Simulation summary

Calculations on orthorhombic TaFeSi (space group Ama2) with r²SCAN yield a maximum local moment m<sub>max</sub> of 1.68 μB, a volume magnetization μ<sub>0M</sub> of 0.00 T, an absolute spin polarisation at the Fermi level of 0.00 % and an energy of the lowest non-ferromagnetic order relative to the ferromagnetic state of -17 meV per magnetic atom.
With r2SCAN+rVV10, we obtain for orthorhombic Sn<sub>3</sub>O<sub>5</sub>Te (space group Pca2<sub>1</sub>) a mass per unit volume of 6.33 g cm⁻³, a decomposition energy (negative if stable) of 57 meV per atom, a crystal binding energy relative to isolated atoms of 4.62 eV/atom and a Fermi-level density of states of 0.00 per eV per atom.
Calculations on CrRu3O8 (space group Cmmm) with r²SCAN yield a mass per unit volume of 6.49 g cm⁻³, a decomposition energy (negative if stable) of 1 meV per atom, a crystal binding energy relative to isolated atoms of 5.19 eV/atom and a Fermi-level density of states of 0.25 per eV per atom.
With r2SCAN+rVV10, we obtain for triclinic MgSO<sub>3</sub>·5H<sub>2</sub>O (space group P1) a shear modulus of 19 GPa and a tensile modulus of 49 GPa.
Calculations on orthorhombic HfTi<sub>2</sub>Cr<sub>3</sub>Ge<sub>3</sub> (space group Amm2) with GGA-PBEsol yield a total magnetic moment per atom of 0.4 Bohr magnetons per atom.
Calculations on trigonal YTiN<sub>2</sub> (space group P3) with r²SCAN yield a mean atomic volume of 13 Å^3/atom.
With r²SCAN, we obtain for CaB<sub>2</sub>O<sub>4</sub>(II) a formation enthalpy of -2.9 eV/atom. When CaB2O4 (Pbcn) is measured, the formation enthalpy is -2022.1 kJ/mol (298 K).
With r2SCAN+rVV10, we obtain for alpha-SnO a mass per unit volume of 6.52 g cm⁻³ and a crystal binding energy relative to isolated atoms of 4.58 eV/atom. Experimentally, SnO (P4/nmm) has a density of 6.45 g/cm³ (tP4) and a cohesive energy of 4.3 eV per atom (heat of atomization of crystalline solid).